Computed values

We ran HSE06-D3(BJ)//r²SCAN+rVV10 with a CCSD(T) cluster correction on the etch step (*O)3Si(OCH3) + HF(g) + HF(g) → (*O)3SiF + CH3OH(g) + HF(g) (HF replacing OCH3, with a second HF as the proton's relay) on α-cristobalite SiO2(101) with 4.9 OCH3 per nm² (1.63 nm² cell) (remark: not checked against measurements) and found that its co-adsorption energy of the two reactant molecules (negative if bound) is -0.84 eV, its overall reaction energy (isolated reactants to isolated products) is -0.25 eV, its energy of reaction from infinitely separated reactants to surface-bound products prior to desorption is -1.26 eV and its energy to remove the two co-adsorbed product molecules to the gas phase is 1.01 eV.